DFT results

We ran PBEsol on CoPdNi₃ in Imm2 (+2.4% strain applied along the [001] axis) and found that its density of states within about 0.2 eV of the Fermi level is 1.393 states/eV per atom, its spin polarisation near the Fermi level is -76.76 %, its largest spin moment on one atom is 1.807 μB, its energy relative to the unstrained cell is 3.988 meV/atom and its uniaxial stress, positive in tension is 4.507 GPa.
When TaMoCo₄Al₂ in P4/mmm (ε_biax = -1.5% in the (001) plane) is calculated with r²SCAN, the density of states within about 0.2 eV of the Fermi level is 0.284 states/eV per atom, the spin polarisation near the Fermi level is 92.65 % and the largest spin moment on one atom is 1.241 μB.
When Hf2PdSb3 in P-4m2 is calculated with BLYP, the density of states within about 0.2 eV of the Fermi level is 0.526 states/eV per atom.
We ran WC on beta-MoGe₂ (ε_biax = +2.4% in the (100) plane) and found that its density of states within about 0.2 eV of the Fermi level is 0.305 states/eV per atom, its mean Fermi velocity is 4.091 10⁵ m/s, its energy relative to the unstrained cell is 18.34 meV/atom and its mean in-plane stress, positive in tension is 7.652 GPa.